Calculated properties

PBEsol ΔSCF on r²SCAN+rVV10 geometries predicts that a surface O atom (bonded to H and Si, and to In of the adsorbate; 0.1 Å above the adsorbate-free surface's top heavy atom) beside intact adsorbed InMe2(OiPr) on α-cristobalite SiO2(101) surface with 4.9 single silanol groups per nm² (coverage 0.61 per nm²) (remark: its lab check passed, but had no case like this; at best metastable, as a reacted form is lower) has an O 1s BE (vs. E_vac of the adsorbate-free surface, one-point calibration to experiment) of 539.15 eV and an E_B(O 1s) − E_B(substrate O 1s) of 1.21 eV.

r²SCAN ΔSCF on r²SCAN+rVV10 geometries gives an O atom (in a molecule with no bond to the surface; bonded to C and Si; accepting 2 H bonds from O) of intact adsorbed SiMe3(OEt) on hydroxylated α-Al2O3(0001) (15.3 bridging OH/nm²) (coverage 0.73 per nm²) (remark: its lab check passed, but had no case like this) an O 1s BE (vs. E_vac of the adsorbate-free surface, one-point calibration to experiment) of 536.81 eV, an E_B(O 1s) − E_B(substrate O 1s) of 2.57 eV, an O 1s CLS in the initial-state approximation, relative to the substrate peak of 2.09 eV and a final-state relaxation term in BE(O 1s) − BE(substrate O 1s) of 0.48 eV.

HSE06 ΔSCF on r²SCAN+rVV10 geometries predicts that a surface O atom (bonded to H, and to Si of the adsorbate; accepting an H bond from O, donating an H bond to Cl; 0.9 Å above the adsorbate-free surface's top heavy atom) beside reacted SiMe3Cl (split into C3H10OSi (with OH from the slab, with no bond to the surface) and Cl (on Zn)) on hydroxylated wurtzite ZnO(10-10) (OH_t 3.0 nm⁻², OH_br 3.0 nm⁻², H2O 3.0 nm⁻²) (coverage 0.75 per nm²) (remark: its lab check passed, but had no case like this; other products may be lower) has an O 1s BE (vs. E_vac of the adsorbate-free surface, one-point calibration to experiment) of 536.89 eV and an E_B(O 1s) − E_B(substrate O 1s) of 1.94 eV.

PBEsol ΔSCF on r²SCAN+rVV10 geometries gives an O atom (in CH3O; bonded to C, and to 3 Ta of the surface) of reacted MeOH (split into CH3O (on Ta) and H (on Ta)) on bare θ-TaN(0001), ending in Ta (coverage 1.12 per nm²) (remark: its lab check passed, but had no case like this; the surface is metastable, as it has a lower form; other products may be lower) an O 1s binding energy (referenced to the Fermi level, calibrated to one measured line) of 532.88 eV.

PBEsol ΔSCF on r²SCAN+rVV10 geometries gives a surface O atom (bonded to 2 Hf, and to Si of the adsorbate; level with the adsorbate-free surface's top heavy atom) beside reacted Si2H6 (split into H5Si2 (on Hf and O) and H (on Hf)) on bare monoclinic HfO2(001) (coverage 0.95 per nm²) (remark: its lab check passed, but had no case like this; the surface is metastable, as it has a lower form; other products may be lower) an O 1s BE (vs. E_vac of the adsorbate-free surface, one-point calibration to experiment) of 537.32 eV and an E_B(O 1s) − E_B(substrate O 1s) of 1.14 eV.

PBEsol ΔSCF on r²SCAN+rVV10 geometries predicts that a surface O atom (bonded to 2 Zr, and to Si of the adsorbate; 0.1 Å above the adsorbate-free surface's top heavy atom) beside intact adsorbed Si2Cl6 on clean monoclinic ZrO2(-111) surface (coverage 0.75 per nm²) (remark: its lab check passed, but had no case like this; at best metastable, as a reacted form is lower) has an O 1s BE (vs. E_vac of the adsorbate-free surface, one-point calibration to experiment) of 535.72 eV and an E_B(O 1s) − E_B(substrate O 1s) of 0.38 eV.

PBEsol ΔSCF on r²SCAN+rVV10 geometries predicts that a surface O atom (bonded to H and 3 La, and to Al of the adsorbate; 0.1 Å above the adsorbate-free surface's top heavy atom) beside the adsorbed product of the step O-H* + O-AlMeCl* → (O)2AlCl* + CH4 (earlier: AlMe2Cl monomer binds at O-H and loses Me as CH4) on hydroxylated hexagonal La2O3(0001), with 10.0 OH per nm² (coverage 0.83 per nm²) (remark: its lab check passed, but had no case like this; one of several forms of this termination; the surface is metastable, as it has a lower form; the product may have lower forms; a little less sure, as it converged slowly) has an O 1s BE (vs. E_vac of the adsorbate-free surface, one-point calibration to experiment) of 535.45 eV.

PBEsol ΔSCF on r²SCAN+rVV10 geometries predicts that a surface O atom (bonded to Ti, and to Ti of the adsorbate; 0.1 Å below the adsorbate-free surface's top heavy atom; one of 2 alike) beside the adsorbed product of the step (O)2Ti(OiPr)2* + H2O → (O)2Ti(OH)(OiPr)* + iPrOH (earlier: Ti(OiPr)4 binds at O-H and loses OiPr as iPrOH, then the grafted group loses OiPr as iPrOH to another O-H) on (001)-oriented anatase TiO2 after surface hydroxylation (4.7 × 10¹⁴ terminal OH groups/cm²) (coverage 0.78 per nm²) (remark: its lab check passed, but had no case like this; the real surface's full reconstruction is left out; the product may have lower forms) has an O 1s BE (vs. E_vac of the adsorbate-free surface, one-point calibration to experiment) of 535.87 eV and an E_B(O 1s) − E_B(substrate O 1s) of 0.19 eV.

r²SCAN ΔSCF on r²SCAN+rVV10 geometries gives a surface O atom (bonded to Ga, and to C of the adsorbate; 0.4 Å above the adsorbate-free surface's top heavy atom) beside intact adsorbed hexafluoroacetylacetone (enol) on bare β-Ga2O3 (010) surface (coverage 0.73 per nm²) (remark: its lab check passed, but had no case like this; the surface is metastable, as it has a lower form; at best metastable, as a reacted form is lower; a bond of the surface opens) an O 1s BE (vs. E_vac of the adsorbate-free surface, one-point calibration to experiment) of 537.57 eV, an E_B(O 1s) − E_B(substrate O 1s) of 1.23 eV, an O 1s CLS in the initial-state approximation, relative to the substrate peak of 0.86 eV and a final-state relaxation term in BE(O 1s) − BE(substrate O 1s) of 0.37 eV.